Simulation summary

| crystal | symmetry | case | method | result |
|---|---|---|---|---|
| InAlO₃ | P6₃/mmc | under uniaxial strain of +0.5% in the [0001] direction | r²SCAN | average high-frequency dielectric constant 3.641; direction-averaged n(0) 1.908; birefringence (ne − no) -0.063 |
| ScInN₂ | R3̄m | pressurized to 4 GPa | GGA-PBE | frequency of the lowest Γ-point optical mode (negative values denote imaginary frequencies) 132.6 cm-1 |